Simulation summary

crystal & symmetry & case & theory & result \\
\hline
monoclinic Ta$_5$NbC$_6$ & C2/m & +1.6% uniaxial strain along [100] & DFT (r2SCAN) & a 10.65 Å; lattice constant b 3.150 Å; lattice constant c 8.929 Å; calculated density 13.15 g/cm3; average nearest-neighbour interatomic distance 2.226 Å; shortest C–X distance (X in the first shell) 2.218 Å \\
monoclinic ordered Ni$_2$In$_{1.5}$Al$_{1.5}$ & P2/m & - & MACE-MPA-0 (machine-learned potential) & lowest optical phonon frequency at Γ (imaginary shown as negative) 57.65 cm-1 \\